Calculated properties

When the reaction O3* → O2* + O* on Rh(211) precovered with 1.7 (MeCp) per nm² (1.78 nm² cell) is calculated with rev-vdW-DF2 (remark: this method missed its lab check on clean surfaces' barriers; the layer rearranges into a lower form than its reference; it may split as it lands; the layer has a lower arrangement that the search missed; no saddle was found on the path), the energy of the proposed path's top above the separately adsorbed products is 2.81 eV.